{"compound": "diamond cubic elemental silicon", "system": "pair made of Au on a lattice site and Sb on a lattice site, charge 0, spin 1, about C3v symmetry, nucleus: Si with 4 Si at 2.36 Å, 5.9 Å from the atom with the most spin, mean of 6 alike", "method": "hybrid DFT (HSE06)", "remark": "the ground state is unsure", "net spin on the atom (in its Voronoi cell) [electrons]": 0.034, "net s spin on the atom (in its PAW sphere) [electrons]": 0.003, "net p spin on the atom (in its PAW sphere) [electrons]": 0.013, "net d spin on the atom (in its PAW sphere) [electrons]": 0.001}
{"compound": "baddeleyite-type hafnium(IV) oxide", "system": "pair made of Sr at the Hf position and an O-site vacancy, charge +1, spin 1/2, on the O site with 3 Hf at a mean 2.08 Å, about C1 symmetry, nucleus: Hf with 7 O at 2.02 to 2.26 Å, 4.19 Å from the atom with the most spin", "method": "DD-PBE0 on HSE06 geometries", "remark": "this charge is never the stable one", "net spin on the atom (in its Voronoi cell) [electrons]": 0.001}
{"compound": "4H-carborundum", "system": "pair made of As at the Si position and B at the C position, 4H polytype, charge +1, spin 1/2, on the quasi-cubic site of C and the quasi-cubic site of Si, about C1 symmetry, nucleus: Si with 4 C at 1.88 to 1.90 Å, 4.75 Å from the atom with the most spin", "method": "r2SCAN on HSE06 geometries", "remark": "probably depends on the cell's size", "net spin on the atom (in its Voronoi cell) [electrons]": 0.010}
{"compound": "monoclinic zirconium(IV) oxide", "system": "pair made of N at the O position and Ta at the Zr position, charge -1, spin 1/2, on the O site with 4 Zr at a mean 2.21 Å, about C1 symmetry, nucleus: Zr with 6 O at 2.07 to 2.32 Å and 1 N at 2.19 Å, 3.26 Å from the atom with the most spin", "method": "hybrid DFT (HSE06)", "net spin on the atom (in its Voronoi cell) [electrons]": 0.055, "net s spin on the atom (in its PAW sphere) [electrons]": 0.004, "net d spin on the atom (in its PAW sphere) [electrons]": 0.039}
{"compound": "hafnium zirconate", "space_group": "Pc", "system": "pair made of F at the O position and N at the O position, polar orthorhombic phase, Hf and Zr in alternate (001) planes, charge -1, spin 1/2, on the O site with 1 Hf and 2 Zr at a mean 2.11 Å and the O site with 2 Hf and 2 Zr at a mean 2.19 Å, about C1 symmetry, nucleus: Zr with 7 O at 2.08 to 2.21 Å, 3.31 Å from the atom with the most spin", "method": "DD-PBE0 on HSE06 geometries", "net spin on the atom (in its Voronoi cell) [electrons]": 0.108}
{"compound": "cubic gallium monophosphide", "system": "pair made of Zn at the Ga position and a P-site vacancy, charge +1, spin 1/2, about C3v symmetry, nucleus: P with 4 Ga at 2.32 to 2.39 Å, 2.32 Å from the atom with the most spin, mean of 6 alike", "method": "PBEsol on HSE06 geometries", "remark": "this charge is never the stable one", "net spin on the atom (in its Voronoi cell) [electrons]": 0.014}